With r2SCAN, we obtain for monoclinic NbAs2 in C2/m, no. 12 an elastic constant C44 of 122 GPa, an elastic constant C55 of 93.2 GPa, an elastic constant C66 of 83.9 GPa, an elastic constant C15 of 1.3 GPa, an elastic constant C25 of 13.8 GPa and an elastic constant C35 of -3.8 GPa.

With r2SCAN, we obtain for hexagonal Cu2Sr2AsP in P-6m2, no. 187 a nearest-neighbour Cu–As distance of 2.41 Å, a nearest-neighbour Cu–P distance of 2.41 Å and a nearest-neighbour Sr–Cu distance of 3.20 Å.

With r2SCAN, we obtain for tetragonal Al2Zn2La in I4/mmm, no. 139 an elastic constant C11 of 147 GPa, an elastic constant C12 of 31.4 GPa, an elastic constant C13 of 62.4 GPa, an elastic constant C33 of 122 GPa, an elastic constant C44 of 72.2 GPa and an elastic constant C66 of 56.7 GPa.

Calculations on cubic SnCoFeTa in F-43m, no. 216 with r2SCAN with spin–orbit coupling yield a m_orb(Ta) for M ∥ a of -0.003 μB, a m_orb(Fe) for M ∥ a of 0.024 μB and a m_orb(Co) for M ∥ a of 0.059 μB.

Calculations on cubic PuScBa2O6 in Fm-3m, no. 225 with r2SCAN yield an average volume per atom of 15 Å^3/atom.

With r2SCAN+rVV10, we obtain for triclinic C26H29NO6 in P1, no. 1 a hole mass mh at 2° off the b-axis of 37 mₑ.

Calculations on hexagonal Al3Rh2MnTi3 in P-62m, no. 189 with r2SCAN yield an absorption cross section per particle volume (C_abs/V) for a small sphere immersed in water, 400 to 700 nm of 9.8 μm²/μm³ and an absorption cross section per particle volume (C_abs/V) for a small sphere immersed in water, 700 to 1350 nm of 3.4 μm²/μm³.

Calculations on hexagonal PdCeSi in P63/mmc, no. 194 with r2SCAN yield a magnetization M of 0.0 Bohr magnetons per atom.